DFT results

orthorhombic WTaSe4 (No. 51), 2D form, thickness 1 layer / optB86b-vdW / computed Eg 0.0 eV
AgInHfS4 (Imma), neutral Hf vacancy, 56-atom cell, from the pure elements / r2SCAN+rVV10 / formation enthalpy 9.5 eV
orthorhombic ordered In0.625Al0.375Sb (No. 38), Sb-site Se (site 4 of 6), 1 out of 16 / HSE06 (remark: doubtful: it includes the strain energy of another functional's geometry) / substitutional energy 0.1 eV
Ti2C, (100) slab, approx. thickness 10 Å, Cr instead of the outermost Ti / rMS-RPBEl / computed Eg 0.0 eV
Hf3Rh2PdAl3 (P31m), neutral Al-on-Rh antisite, 27-atom cell / HSE06 / electronic density of states near the Fermi level (within about 0.4 eV) 0.300 states/eV per atom
orthorhombic Pt4RuCr (No. 38) / r²SCAN (remark: doubtful) / mean Pt–neighbor distance (12 nearest neighbors) 2.764 Å
Ba3Al4 (Immm), (100) surface, 11.4 Å film / r²SCAN / electronic density of states near the Fermi level (within about 0.2 eV) 0.983 states/eV per atom
rhombohedral GaPdO2(11-20) surface (No. 166), 5.9 Å thick layer / PBEsol+DMFT / computed Eg 0.0 eV